Computed values

PET-OMat-S (machine-learned potential) run on CoPtNiSi3 (Pmm2) (remark: doubtful: it relaxed to a cell whose proportions differ from the given one's by over 8%) finished: volume per atom = 14 Å3/atom
WC run on Fe7Al (I4/mmm), +3.6% biaxial strain in the (001) plane finished: electronic DOS in a window of about ±0.2 eV centered on the Fermi energy = 0.799 states/eV per atom, spin polarization ratio near the Fermi energy = -12.47 %, maximum site-projected spin moment = 2.377 Bohr magnetons
r2SCAN+D3(BJ)-ATM run on C10H8N2S2 (P21/c) finished: calculated VBM–CBM gap = 3.0 eV
CHGNet 0.3.0 (machine-learned potential) run on orthorhombic AuIr5 (No. 65), (100) plane strained biaxially by -1% finished: volume per atom = 15 Å3/atom
PET-OMat-S (machine-learned potential) run on tetragonal Mn3Mo5 (No. 123) finished: VRH shear modulus G = 55.72 GPa, VRH-averaged elastic modulus E = 150.1 GPa, elastic modulus C11 = 225.4 GPa, elastic modulus C12 = 124.3 GPa, elastic modulus C13 = 121.4 GPa, elastic modulus C33 = 288.6 GPa
DFT-HSE06 run on rhombohedral ordered In0.2Ga0.2Al0.6Sb (No. 160), under biaxial strain of +3% in the (0001) plane, other dimensions fixed finished: calculated VBM–CBM gap = 0.5 eV
DFT-HSE06 run on monoclinic SnNiCu2O4 (No. 10), ↑↑↓↓ spin order finished: net magnetic moment μ = 0.0 μB/atom
DFT-r2SCAN run on Pb2Mg2SSe3 (P4mm) (remark: doubtful) finished: average electron effective mass = 0.46 m0